First-principles data

- shorted capacitor of wurtzite Al0.67Sc0.33N (0001) on Mo(110) and under Al(111), 8 cation planes thick, ordered alloy with zigzag chains of the rarer cation, bcc Mo and fcc Al strained to fit the film, abrupt single-domain model, polarized away from the top interface: r2SCAN+rVV10 (remark: not checked against measurements) mean out-of-plane polar cation-anion offset in the bulk 0.50 Å
- MFM capacitor at 0 V (ferroelectric: tetragonal P4mm PbZr0.5Ti0.5O3 (001), both electrodes: Al (001)), 16 cation planes thick, ending in (Zr,Ti)O2 below and PbO above, ordered alloy, fcc Al strained to fit the film, abrupt single-domain model, polarized toward the top interface: r2SCAN+rVV10 (remark: not checked against measurements) mean out-of-plane polar cation-anion offset in the bulk 0.42 Å
- short-circuited VN(111)/Zn0.67Mg0.33O(0001)/VN(111) capacitor with a wurtzite film and N-terminated electrodes, thickness = 8 cation planes, lower-concentration cation in ordered zigzag chains, misfit strain applied to the rock-salt VN electrodes, abrupt interfaces and a single domain assumed: r2SCAN+rVV10 (remark: not checked against measurements) mean out-of-plane polar cation-anion offset in the bulk 0.61 Å
- a shorted capacitor of wurtzite Al0.67Sc0.33N (0001) between Ti-ended TiN(111) electrodes, 8 cation planes thick, ordered alloy with zigzag chains of the rarer cation, rock-salt TiN strained to fit the film, single domain, with Si in place of all the outermost cations at its top interface, polarized away from the top interface: r2SCAN+rVV10 (remark: not checked against measurements) mean out-of-plane polar cation-anion offset in the bulk 0.50 Å